First-principles data

At the r2SCAN+rVV10+SOC level, the (010) face of indium monoiodide (InI) (space group Cmcm) (12.5 Å film) shows a γ_surf of 0.21 J m⁻².
According to DFT-LDA, a neutral tin-on-bismuth antisite (Sn_Bi) in BiSbSe4Sn (space group R3m) (28-atom cell, from the pure elements) has an E_form of -0.01 eV.
At the r²SCAN level, the neutral oxygen vacancy (V_O) in a sheet of Bi2OS2 (20-atom cell) shows a height difference Δz between the highest and lowest atoms of 11.13 Å, an average nearest-neighbor outward relaxation at the defect site of 0.009 Å and a maximum atomic displacement in the host lattice of 0.284 Å.
According to DFT-LDA, the (100) surface of TiSi (space group Cmmm) (14.5 Å film) (remark: doubtful: it includes the strain energy of another functional's geometry) has a γ_surf of 2.02 J m⁻².
At the DFT-LDA level, CoGeNi3Si3 (space group Pm) shows a cell volume per atom of 11.7 Å3/atom.
According to GGA-PBEsol, a neutral P interstitial in GaAlP2 (space group P-4m2) (32-atom cell) has a maximum atomic displacement in the host lattice of 1.117 Å.
At the GGA-PBEsol level, hexagonal Laves phase LuOs2 shows an E_form of -0.34 eV per atom.
At the SevenNet-0 (machine-learned potential) level, the (11-20) face of AlCu2O4Sc (space group P-3m1) (7.5 Å film) shows a γ_surf of 0.89 J m⁻².
At the MS2 level, a (001) film of InAs (about 14 Å thick, with Bi for the outermost As) (remark: doubtful) shows a D(E) averaged from about 0.2 eV below to about 0.2 eV above EF of 0.455 states/eV per atom.
According to GGA-PBE, the (110) face of half-Heusler NiSbSc (space group F-43m) (8.5 Å film) has an ionization energy of 3.85 eV.
According to MEAM (force field), the (100) face of Cu2Ni (space group Immm) (6.2 Å film) has a γ_surf of 1.56 J m⁻².
At the PET-OMAD-S (machine-learned potential) level, ordered Hf0.5Ti0.5N (space group P-6m2) shows a c44 of 120.5 GPa, a Hill-averaged Poisson ratio of 0.245, a longitudinal wave speed cL in a polycrystal of 6.577 km/s, a vt (polycrystal) of 3.821 km/s and a Debye temperature (elastic) of 579.3 K.
According to r²SCAN, the neutral vanadium vacancy (Vac_V) in Ge2Si2TiV (space group F222) (36-atom cell) has a D(E) averaged from about 0.4 eV below to about 0.4 eV above EF of 0.381 states/eV per atom.
At the GGA-PBE level, HfLi2O6W (space group R3) shows an E_form of -2.62 eV per atom.
At the GGA-PBEsol level, Hf substituting for Y (20-fold site) in YCo4B (space group P6/mmm) (1 in 6) (remark: doubtful) shows a net spin magnetisation per cell of 17.95 μ_B.
At the SevenNet-l3i5 (machine-learned potential) level, AsCdGeP (space group R3m) shows a lowest optical-branch frequency at the BZ center (negative for an imaginary mode) of 51.26 1/cm.
According to WC, the (110) face of Ni3Pd (space group Pmmm) (8.3 Å film) (remark: doubtful: it includes the strain energy of another functional's geometry) has a γ_surf of 2.24 J m⁻².
According to GGA-PBE, the (100) face of AlAs5Ga2In2 (space group Imm2) (4.1 Å film) has an ionization energy of 4.96 eV.
At the r2SCAN+rVV10 level, Co3F8Li4O (space group Cm) shows a maximum local spin moment of 2.622 μ_B.
At the PBE+D3(BJ) level, the (11-20) surface of InGaSbBi (space group R3m) (4.5 Å film) shows an ionization energy of 4.61 eV.
According to GGA-PBEsol, the (101) face of fct iron platinum (17.5 Å film) has a γ_surf of 2.12 J m⁻².
At the GGA-PBE level, a neutral W vacancy in WTiSi2 (space group Imm2) (32-atom cell) shows a D(E) averaged from about 0.4 eV below to about 0.4 eV above EF of 0.518 states/eV per atom.
At the GGA-PBEsol level, a zinc substitutional on indium (Zn_In) in AlInO3 (space group R3c) (1 in 8) shows a substitution energy E_sub of 2.34 eV.
At the GGA-PBE level, a neutral Ga-on-Lu antisite in LuFeGaO4 (space group R3m) (28-atom cell) shows a D(E) averaged from about 0.4 eV below to about 0.4 eV above EF of 0.383 states/eV per atom, a spin polarization near the Fermi level of -94.33 %, a net spin magnetisation per cell of 16.25 μ_B and a maximum local spin moment of 3.594 μ_B.